At the HSE06 ΔSCF on r2SCAN+rVV10 geometries level, a surface O atom (bonded to 2 Si; 1.6 Å below the surface's top heavy atom; one of 14 alike) of a-SiO₂ with CH₃ bonded to surface Si at 4.1 groups/nm² (remark: its lab check passed, but had no case like this; one small patch, and a learned potential made the glass) shows a core-level O 1s binding energy (from the vacuum level, calibrated to one measured line) of 537.04 eV and a core-level O 1s binding-energy shift (relative to the substrate's own line) of -0.24 eV.

According to PBEsol ΔSCF on r2SCAN+rVV10 geometries, a surface O atom (bonded to 3 Al, and to Zn of the adsorbate; 0.1 Å below the adsorbate-free surface's top heavy atom; one of 2 alike) beside reacted ZnMe2 (split into CH3Zn (on O) and CH3 (on Al)) on pristine α-Al₂O₃(0001) (θ = 0.73 nm⁻²) (remark: its lab check passed, but had no case like this; other products may be lower) has a core-level O 1s binding energy (from the vacuum level of the adsorbate-free surface, calibrated to one measured line) of 535.56 eV and a core-level O 1s binding-energy shift (relative to the substrate's own line) of 0.10 eV.